{"compound": "CrB-type BV", "space_group": "Cmcm, #63", "system": "(131) slab", "method": "DFT (r2SCAN)", "workfunction [eV]": 3.8}
{"compound": "HfSeS", "space_group": "P3m1", "method": "DD-RSH-CAM with spin-orbit coupling", "computed bandgap [eV]": 1.4}
{"compound": "BiO₃Y", "space_group": "R3c, #161", "method": "r²SCAN+rVV10", "volume [Å³ per atom]": 16}
{"compound": "Au₃K₂Pb", "space_group": "Pmma, #51", "method": "DFT (r2SCAN)", "D_calc [g/cm^3]": 8.43, "decomposition energy (negative if stable) [meV per atom]": 13, "crystal binding energy relative to isolated atoms [eV atom⁻¹]": 2.81, "DOS(EF) [per eV per atom]": 0.37}
{"compound": "pyrite-type MgO₂", "system": "face: (1 1 1)", "method": "a learned potential, on slabs that it relaxed and DFT didn't", "weighted surface energy ⟨γ⟩ from the Wulff construction (slabs optimised with an ML potential, not with DFT) [J m-2]": 1.08, "relative area of the predominant {hkl} family on the equilibrium crystal shape (ECS), from MLIP-optimized slabs without DFT reoptimization [%]": 100, "flatness of the Wulff construction from slabs optimized with a machine-learned interatomic potential and not with DFT": 1, "elongation of the Wulff polyhedron based on surface slabs relaxed by a machine-learned force field instead of DFT": 1, "Wulff shape sphericity (MLIP-relaxed slabs, no DFT relaxation)": 0.806, "relative area of the {111} form in the equilibrium morphology (slabs optimised with a machine-learning force field, not by DFT) [%]": 0.00}
{"compound": "UHf3N4", "space_group": "R-3m", "method": "DFT (r2SCAN)", "E_f [eV atom⁻¹]": -1.8}
{"compound": "Bi16Ti15RuO56", "space_group": "P-1", "method": "DFT (r2SCAN)", "remark": "the magnetic order is undecided", "total magnetic moment per atom [μ_B/atom]": 0.0}
{"compound": "ordered SrSn₀.₀₆₂₅Ge₀.₉₃₇₅O₃", "space_group": "Fm-3m, #225", "method": "r²SCANh", "computed bandgap [eV]": 2.1}